First-principles data

pristine (0001) facet of α-phase Al2O3, surface Al atom (bonded to 3 O, and to F of the adsorbate; 0.4 Å above the adsorbate-free surface's top heavy atom) beside intact adsorbed SiF2, surface concentration Γ = 0.73 nm⁻² | r²SCAN ΔSCF on r²SCAN+rVV10 geometries (remark: its lab check passed, but had no case like this; partly dissociated, with a bond stretched by over 18%; its calibration, in a metal, may not carry over; at best metastable, as a reacted form is lower) | core-level Al 2p3/2 binding energy (from the vacuum level of the adsorbate-free surface, calibrated to one measured line): 79.42 eV
pristine Al(111), surface Al atom (bonded to 9 Al, and to Si of the adsorbate; 0.2 Å above the adsorbate-free surface's top heavy atom) beside intact adsorbed SiHCl3, surface concentration Γ = 0.91 nm⁻² | r²SCAN ΔSCF on r²SCAN+rVV10 geometries (remark: its lab check passed, but had no case like this; partly dissociated, with a bond stretched by over 18%; at best metastable, as a reacted form is lower) | core-level Al 2p3/2 binding energy (from the Fermi level, calibrated to one measured line): 72.58 eV | core-level Al 2p3/2 binding-energy shift (relative to the substrate's own line): -0.07 eV | initial-state part of the Al 2p3/2 shift (relative to the substrate's own line): -0.07 eV | final-state (screening) part of the Al 2p3/2 shift (relative to the substrate's own line): 0.00 eV
hydroxylated hexagonal La2O3(0001) (10.0 OH/nm²), Al atom (in CH3Al; bonded to C, and to 3 O of the surface) of the adsorbed product of the step O-H* + O-AlMe2* → (O)2AlMe* + CH4 (earlier: AlMe3 monomer binds at O-H and loses Me as CH4), surface concentration Γ = 0.83 nm⁻² | PBEsol ΔSCF on r²SCAN+rVV10 geometries (remark: its lab check passed, but had no case like this; one of several forms of this termination; the surface is metastable, as it has a lower form; its calibration, in a metal, may not carry over; the product may have lower forms; a little less sure, as it converged slowly) | core-level Al 2p3/2 binding energy (from the vacuum level of the adsorbate-free surface, calibrated to one measured line): 76.15 eV
(0001) surface of AlN with three fluorine atoms for every four outermost aluminum atoms, surface Al atom (bonded to 3 N, and to S of the adsorbate; 1.7 Å below the adsorbate-free surface's top heavy atom) beside intact adsorbed H2S, surface concentration Γ = 1.00 nm⁻² | PBEsol ΔSCF on r²SCAN+rVV10 geometries (remark: its lab check passed, but had no case like this; the slab has an unscreened polarization field; the slab's own field lowers the top's lines by roughly 0.55 eV against the substrate's; its calibration, in a metal, may not carry over; a bond of the surface opens) | core-level Al 2p3/2 binding energy (from the vacuum level of the adsorbate-free surface, calibrated to one measured line): 80.02 eV
Br/Si(100)-(2×1) (1 ML, one Br per dimer atom), Al atom (in CH3AlCl; bonded to C and Cl, and to Br of the surface) of reacted AlMe2Cl (split into CH3AlBrCl (with Br from the slab, with no bond to the surface) and CH3 (on Si)), surface concentration Γ = 0.85 nm⁻² | PBEsol ΔSCF on r²SCAN+rVV10 geometries (remark: its lab check passed, but had no case like this; its calibration, in a metal, may not carry over; other products may be lower) | core-level Al 2p3/2 binding energy (from the vacuum level of the adsorbate-free surface, calibrated to one measured line): 79.35 eV